First-principles data

With PBEsol, we obtain for the point defect Pt_Ni in ilmenite NiTiO3 (substituted fraction x = 1/8) (remark: not the ground state) an energy of substitution of 2.7 eV.

Calculations on Sb substituting for Te (site 1 of 2) in Pb5SSe2Te2 (Fmm2) (1 in 6) with LDA yield an energy of substitution of 1.0 eV.

Calculations on Sb substituting for Te (site 2 of 4) in BaCu6SeTe6 (P2) (1 in 12) with PBEsol yield an energy of substitution of 0.7 eV.

Calculations on Gd substituting for W in hexagonal WSi2 (P6222) (1 in 9) with PBEsol yield an energy of substitution of 1.2 eV.